First-principles data

According to LAK on r²SCAN geometries, an O atom (bonded to 1 In and 2 Ga; 3.42 Å from the defect) at an O vacancy holding one H (charge -1; as H on metal; the missing O was bonded to 1 Ga and 2 Zn; nearest metals Ga at 1.8 Å, Zn at 2.1 Å, Zn at 2.6 Å, In at 2.9 Å and Ga at 3.1 Å) in InGaZnO₄ in a low-density amorphous state at 5.53 g/cm³ (remark: such values missed their lab check; a learned potential made the glass; the structure isn't a minimum in HSE06; it may ionize in a larger cell; metals trap two of the electrons, and in HSE06 such forms are almost never as stable as charge +1; includes a lasting rearrangement of the glass) has a quadrupole coupling C_Q of ¹⁷O of 3.94 MHz.